Computed values

Task: estimate the LDA result for the (100) surface of Mn2Ga5 (P4/mbm) (4.3 Å film).
Answer: density of electronic states g(E) within roughly 0.2 eV on either side of the Fermi level 0.649 states/eV per atom, spin polarization ratio near the Fermi energy -28.37 % and maximum spin magnetic moment on a single atom 1.969 μB

Task: estimate the LDA result for an Ir(Sr) center in tetragonal strontium hafnate (I4/mcm, #140) (substitution level 1/6) (remark: doubtful: it includes the strain energy of another functional's geometry).
Answer: substitutional energy 11.34 eV

Q: What does HSE06 give for Co substituting for Fe in Zr2Nb3Fe (R-3m) (1 in 4)?
A: The density of electronic states g(E) within roughly 0.4 eV on either side of the Fermi level is 0.647 states/eV per atom.

Task: estimate the r2SCAN result for a neutral V(Fe) center (site 2 of 4) in Hf3Fe8Ga (Cm, #8) (36-atom supercell).
Answer: density of electronic states g(E) within roughly 0.4 eV on either side of the Fermi level 0.673 states/eV per atom, spin polarization ratio near the Fermi energy -27.81 %, cell spin magnetic moment 44.53 μB and maximum spin magnetic moment on a single atom 2.525 μB

Task: estimate the r2SCAN result for CrMo2WPt4Pd4 (Pmm2, #25) (remark: doubtful: it includes the strain energy of another functional's geometry).
Answer: ΔHf -0.20 eV/atom

Q: What does PBEsol give for CdPtSi (Pnma, #62)?
A: The ΔHf is -0.41 eV/atom.

Q: What does r2SCAN give for Sn substituting for Al (site 1 of 2) in ScAlN2 (P3m1) (1 in 8)?
A: The lattice parameter along the a axis is 3.323 angstrom, the unit-cell edge length c is 10.63 angstrom, the average distance from the impurity site to the 4 nearest atoms is 2.104 angstrom and the ΔV/V (per-atom volumes) is 2.562 %.

Q: What does LDA give for a Mg2SeTe(1 1 0) slab (P4/mmm, #123) (t_film = 11.4 Å)?
A: The ionization energy is 5.43 eV.

Q: What does PET-OMAD-S (machine-learned potential) give for CdAs2 (P21/c)?
A: The cell volume per atom is 27.1 Å³ per atom.

Q: What does PET-OMat-S (machine-learned potential) give for V3Fe4Ga (Pmmm, #47)?
A: The cell volume per atom is 11.8 Å³ per atom.

Q: What does r2SCAN+rVV10 give for a HfV3In2C2(11-20) slab (P3m1, #156) (t_film = 4.6 Å)?
A: The work function φ is 3.94 eV.

Task: estimate the HSE06 result for a neutral V(In) center in InAl5PAs5 (P3m1, #156) (48-atom supercell) (remark: doubtful: the moment doesn't fit the electron count, so bands are partly filled on this k-mesh).
Answer: computed largest energy gap near the Fermi level 1.012 eV, computed HOMO-LUMO gap 0.000 eV, cell spin magnetic moment 1.5 μB and maximum spin magnetic moment on a single atom 0.335 μB

Task: estimate the r2SCAN result for a neutral V(Se) center (site 1 of 4) in Ta2MoSe4Te2 (P3m1, #156) (36 atoms per supercell, pure elements as reference) (remark: doubtful: it includes the strain energy of another functional's geometry).
Answer: formation enthalpy 2.29 eV

Task: estimate the r2SCAN result for a Sn(Ga) center in Sc2Ni4GaGe3 (P-4m2, #115) (substitution level 1/4).
Answer: lattice parameter along the a axis 3.876 angstrom, unit-cell edge length c 9.937 angstrom, average distance from the impurity site to the 4 nearest atoms 2.464 angstrom and ΔV/V (per-atom volumes) 1.389 %

Q: What does TM give for a Hf2TiMoN2(0 1 0) slab (Amm2, #38) (t_film = 7.5 Å) (remark: doubtful: it includes the strain energy of another functional's geometry)?
A: The surface energy per unit area is 2.93 J/m².

Q: What does PBEsol give for the (010) surface of Pd3Au4 (Immm) (7.9 Å film)?
A: The density of electronic states g(E) within roughly 0.2 eV on either side of the Fermi level is 0.757 states/eV per atom.